* WMoO$_6$, nanosheet: PBEsol hole effective mass (harmonic mean over directions) 1.195 m₀
* SnSe [Cmcm, no. 63], lattice parameters set to PbSe values: LDA computed electronic band gap 0.4 eV; vs experiment: unstrained SnSe (orthorhombic distorted rock salt): band gap = 0.9 eV (300 K, indirect)
* Ga$_5$AlP$_2$As$_4$ [Pmm2, no. 25]: r2SCAN lattice parameter along the a axis 3.957 Å, b lattice parameter 3.957 Å, lattice parameter c 16.78 Å, density 4.659 g/cm3, average nearest-neighbor distance ⟨d$_{NN}$⟩ 2.413 Å, smallest first-neighbour distance of gallium 2.385 Å
* Mg$_4$HgPbSe$_4$Te$_2$ [Cm, no. 8], (010) in-plane biaxial strain of -3%: HSE06 computed electronic band gap 1.7 eV
* NbWMoSe$_6$ [Cm, no. 8]: rVV10 cell volume per atom 22 Å3/atom
* Ir3CuAl4 [P2/m]: HSE06 (remark: doubtful: it includes the strain energy of another functional's geometry) formation enthalpy -0.8 eV per atom
* PtSeTe [P6$_3$mc, no. 186]: PET-OMat-S (machine-learned potential) (remark: doubtful: it includes the strain energy of another functional's geometry) formation enthalpy -0.1 eV per atom
* C$_3$NH$_5$Cl, nanosheet: r2SCAN (remark: doubtful: two programs disagree under PBEsol) average electron effective mass 6.85 m₀